First-principles data

## gas-phase reaction SiF2(CH3)2 → C2H6 + SiF2
PBE0-D3(BJ) results
remark: not checked against measurements
molar enthalpy of reaction at 298 K: 218.8 kJ/mol
ΔrS(298 K, 1 bar): 147 J/(mol K)

## the gas-phase reaction Ta(OMe)5 + SiH4 → TaH(OMe)4 + SiH3(OMe)
ωB97M(2)//PBE0-D3(BJ) results
remark: not checked against measurements
reaction enthalpy change, ΔH_rxn (298 K): 46.9 kJ/mol

## gas-phase reaction Co(tmeda)Cl2 → Co(tmeda)Cl + Cl, tmeda: tetramethylethylenediamine
r2SCAN-D4//PBE0-D3(BJ) results
remark: not checked against measurements
molar enthalpy of reaction at 298 K: 410.1 kJ/mol

## the gas-phase oxidative addition Ru(dmbd)(CO)2 + H2 → RuH2(dmbd)(CO)2, dmbd: 2,3-dimethylbutadiene
PW6B95-D3(BJ)//ωB97X-D3(BJ) results
remark: the same calculation in ωB97M-V missed its lab check on transition metals' reaction enthalpies; a species has a lower, rearranged form; the path may end in a higher isomer of the product
enthalpy change from reactants to products at 298 K: -37.7 kJ/mol

## gas-phase reaction SiBr3CH3 → SiBr3 + CH3
r2SCAN+rVV10//PBE0-D3(BJ) results
remark: not checked against measurements
molar enthalpy of reaction at 298 K: 346.0 kJ/mol

## gas-phase reaction Pt(MeCp)Me3 + H2O → Pt(MeCp)Me2(OH) + CH4
ωB97M(2)//PBE0-D3(BJ) results
remark: not checked against measurements
reaction enthalpy change, ΔH_rxn (298 K): 29.4 kJ/mol

## gas-phase reaction Ru(C2H5)Cp(CO)2 → RuCp(CO)2 + C2H5
r2SCAN-D4//PBE0-D3(BJ) results
remark: not checked against measurements
molar enthalpy of reaction at 298 K: 203.1 kJ/mol

## the gas-phase addition MoO2(acac)2 + H2 → Mo(acac)2(OH)2, acac: acetylacetonate
PBE0-D3(BJ)//ωB97X-D3(BJ) (ωB97X-V for some structures) results
remark: not checked against measurements
enthalpy change from reactants to products at 298 K: -50.7 kJ/mol

## gas-phase reaction SiF3CH3 → CH3F + SiF2
CCSD(T)//PBE0-D3(BJ) results
remark: not checked against measurements
molar enthalpy of reaction at 298 K: 407.5 kJ/mol

## homogeneous gas reaction in which Ni(CO)3 oxidatively adds H2 to afford NiH2(CO)3
CCSD(T)//ωB97X-D3(BJ) results
remark: the same calculation in ωB97M-V missed its lab check on transition metals' reaction enthalpies; a large T1 diagnostic; a species has a lower, rearranged form; the path may end in a higher isomer of the product
enthalpy change from reactants to products at 298 K: 45.7 kJ/mol

## the gas-phase reaction CF2O → CFO + F
ωB97M(2)//PBE0-D3(BJ) results
molar enthalpy of reaction at 298 K: 504.7 kJ/mol

## gas-phase abstraction from SiHCl3 by CH3 to form SiCl3 and CH4
r2SCAN-D4//ωB97X-D3(BJ) results
enthalpy change from reactants to products at 298 K: -55.0 kJ/mol

## gas-phase reaction Cu(acac)2 → Cu(CH3C(O)CHCO)(acac) + CH3, acac: acetylacetonate
ωB97M(2)//PBE0-D3(BJ) results
remark: not checked against measurements
molar enthalpy of reaction at 298 K: 265.3 kJ/mol

## the gas-phase ligand exchange RhF6 + Al(CH3)3 → Rh(CH3)F5 + Al(CH3)2F
CCSD(T)//ωB97X-D3(BJ) results
remark: not checked against measurements; a large T1 diagnostic; a species has a lower, rearranged form; a species is a high-lying quartet, not what would really form
enthalpy change from reactants to products at 298 K: -291.3 kJ/mol

## gas-phase reaction ScMe3 + NH3 → ScMe2(NH2) + CH4
r2SCAN-D4//PBE0-D3(BJ) results
remark: not checked against measurements
reaction enthalpy change, ΔH_rxn (298 K): -130.0 kJ/mol

## the gas-phase addition WO2Cl2 + HCHO → W(HCOO)(OH)Cl2
PBE0-D3(BJ)//ωB97X-D3(BJ) results
remark: not checked against measurements; strong spin-orbit coupling is left out
enthalpy change from reactants to products at 298 K: 26.7 kJ/mol